Simulation summary

Task: estimate the HSE06 on r2SCAN geometries result for a Zn atom (bonded to 4 O; 2.90 Å from the defect) at interstitial H (charge +1; as a hydroxyl; nearest metals Ga at 2.6 Å, In at 2.6 Å, Zn at 2.6 Å, Zn at 2.9 Å and Ga at 3.2 Å) in amorphous InGaZnO4 (remark: such values missed their lab check; a learned potential made the glass; includes a lasting rearrangement of the glass).
Answer: quadrupole coupling C_Q of ⁶⁷Zn 26.0 MHz